First-principles data

1. tetragonal LaNiAl$_3$ (I4mm): r²SCAN average partial charge on lanthanum by Bader partitioning 1.38 e, average partial charge on nickel by Bader partitioning -2.59 e, average partial charge on aluminum by Bader partitioning 0.40 e
2. Y2Ni3GaSi4 (P-4m2): r²SCAN average partial charge on yttrium by Bader partitioning 1.70 e, average partial charge on nickel by Bader partitioning -0.87 e, average partial charge on gallium by Bader partitioning 0.01 e, average partial charge on silicon by Bader partitioning -0.20 e
3. orthorhombic BaSrSi$_4$ (Pnma): r²SCAN average partial charge on barium by Bader partitioning 1.32 e, average partial charge on strontium by Bader partitioning 1.46 e, average partial charge on silicon by Bader partitioning -0.69 e
4. orthorhombic Sc$_4$ZnGaO (Cmcm): r²SCAN average partial charge on scandium by Bader partitioning 1.46 e, average partial charge on zinc by Bader partitioning -2.10 e, average partial charge on gallium by Bader partitioning -2.22 e, average partial charge on oxygen by Bader partitioning -1.54 e
5. tetragonal Sr$_2$Pd$_3$ZnAl$_4$ (P$\bar{4}$m2): r²SCAN average partial charge on strontium by Bader partitioning 1.38 e, average partial charge on palladium by Bader partitioning -2.24 e, average partial charge on zinc by Bader partitioning -0.92 e, average partial charge on aluminum by Bader partitioning 1.22 e
6. rhombohedral LaNiRh$_2$Ga$_4$ (R$\bar{3}$m): r²SCAN average partial charge on lanthanum by Bader partitioning 1.46 e, average partial charge on nickel by Bader partitioning -0.15 e, average partial charge on rhodium by Bader partitioning -0.99 e, average partial charge on gallium by Bader partitioning 0.17 e
7. tetragonal Fe$_5$GeB$_2$ (I4/mcm): r²SCAN average partial charge on iron by Bader partitioning 0.39 e, average partial charge on germanium by Bader partitioning -0.57 e, average partial charge on boron by Bader partitioning -0.70 e
8. Pd2NbGa (P4/mmm): r²SCAN average partial charge on palladium by Bader partitioning -0.75 e, average partial charge on niobium by Bader partitioning 0.93 e, average partial charge on gallium by Bader partitioning 0.57 e
9. monoclinic Ba$_2$AgBiO$_6$ (C2/m): r²SCAN average partial charge on silver by Bader partitioning 1.20 e, average partial charge on barium by Bader partitioning 1.61 e, average partial charge on bismuth by Bader partitioning 2.52 e, average partial charge on oxygen by Bader partitioning -1.16 e
10. monoclinic Ag$_2$Au$_2$Zn$_7$ (C2/m): r²SCAN average partial charge on silver by Bader partitioning -0.25 e, average partial charge on gold by Bader partitioning -0.84 e, average partial charge on zinc by Bader partitioning 0.31 e
11. monoclinic Ni$_4$Au$_2$Si$_7$ (C2/m): r²SCAN average partial charge on nickel by Bader partitioning -0.81 e, average partial charge on gold by Bader partitioning -0.49 e, average partial charge on silicon by Bader partitioning 0.60 e
12. hexagonal SnAsSe$_3$ (P6$_3$mc): r2SCAN+rVV10 average partial charge on tin by Bader partitioning 1.09 e, average partial charge on arsenic by Bader partitioning 0.59 e, average partial charge on selenium by Bader partitioning -0.56 e
13. tetragonal YRhGa$_6$ (P4/mmm): r²SCAN average partial charge on yttrium by Bader partitioning 1.66 e, average partial charge on rhodium by Bader partitioning -1.06 e, average partial charge on gallium by Bader partitioning -0.10 e
14. tetragonal CsNa$_2$PSe$_4$ (I$\bar{4}$2m): r2SCAN+rVV10 average partial charge on cesium by Bader partitioning 0.77 e, average partial charge on sodium by Bader partitioning 0.85 e, average partial charge on phosphorus by Bader partitioning 0.59 e, average partial charge on selenium by Bader partitioning -0.77 e
15. cubic ZrFe$_4$Sb (F$\bar{4}$3m): r²SCAN average partial charge on zirconium by Bader partitioning 1.42 e, average partial charge on iron by Bader partitioning -0.23 e, average partial charge on antimony by Bader partitioning -0.51 e
16. orthorhombic BaScF$_5$ (Immm): r²SCAN average partial charge on barium by Bader partitioning 1.76 e, average partial charge on scandium by Bader partitioning 2.26 e, average partial charge on fluorine by Bader partitioning -0.80 e
17. orthorhombic Hf$_3$IrC (Cmcm): r²SCAN average partial charge on hafnium by Bader partitioning 1.59 e, average partial charge on iridium by Bader partitioning -2.52 e, average partial charge on carbon by Bader partitioning -2.24 e
18. monoclinic La$_2$Pd$_2$Zn$_3$ (C2/m): r²SCAN average partial charge on lanthanum by Bader partitioning 1.35 e, average partial charge on palladium by Bader partitioning -1.08 e, average partial charge on zinc by Bader partitioning -0.18 e
19. eta-Mn3N2 (I4/mmm): r²SCAN average partial charge on manganese by Bader partitioning 1.07 e, average partial charge on nitrogen by Bader partitioning -1.61 e
20. trigonal TlLaSnCl$_6$ (P$\bar{3}$1c): r2SCAN+rVV10 average partial charge on thallium by Bader partitioning 0.79 e, average partial charge on lanthanum by Bader partitioning 2.11 e, average partial charge on tin by Bader partitioning 1.36 e, average partial charge on chlorine by Bader partitioning -0.71 e
21. rhombohedral Ni$_2$ScTaO$_6$ (R3): r2SCAN+U average partial charge on nickel by Bader partitioning 1.32 e, average partial charge on scandium by Bader partitioning 2.13 e, average partial charge on tantalum by Bader partitioning 3.02 e, average partial charge on oxygen by Bader partitioning -1.30 e
22. TiRhPtCu (F-43m): r²SCAN average partial charge on titanium by Bader partitioning 1.61 e, average partial charge on rhodium by Bader partitioning -0.62 e, average partial charge on platinum by Bader partitioning -1.13 e, average partial charge on copper by Bader partitioning 0.14 e
23. orthorhombic Sc$_2$HfPt$_3$Ge$_3$ (Amm2): r²SCAN average partial charge on scandium by Bader partitioning 1.61 e, average partial charge on hafnium by Bader partitioning 1.69 e, average partial charge on platinum by Bader partitioning -1.21 e, average partial charge on germanium by Bader partitioning -0.43 e
24. monoclinic Fr$_8$I$_3$Br$_4$ (C2/m): r2SCAN+rVV10 average partial charge on francium by Bader partitioning 0.78 e, average partial charge on iodine by Bader partitioning -0.82 e, average partial charge on bromine by Bader partitioning -0.86 e